{"formula": "dissociation of adsorbed OH into adsorbed H and O on Ru(10-11)", "xc": "harmonic transition-state theory on RPBE//rev-vdW-DF2", "200 °C forward rate constant, log10(k/s⁻¹)": 6.8, "300 °C forward rate constant, log10(k/s⁻¹)": 7.8, "400 °C forward rate constant, log10(k/s⁻¹)": 8.6, "log10(k_rev/s⁻¹) at 300 °C, per site at unit coverages": 2.0}
{"formula": "breakup of a C6 chain into 2 CCC units (all species adsorbed) on the (110) face of molybdenum", "case": "chain-C6: a chain of bare carbon atoms", "xc": "harmonic transition-state theory on r2SCAN+rVV10//rev-vdW-DF2", "remark": "the same calculation in rev-vdW-DF2 missed its lab check on barriers", "200 °C forward rate constant, log10(k/s⁻¹)": -1.4, "300 °C forward rate constant, log10(k/s⁻¹)": 1.2, "400 °C forward rate constant, log10(k/s⁻¹)": 3.1, "log10(k_rev/s⁻¹) at 300 °C, per site at unit coverages": -0.4}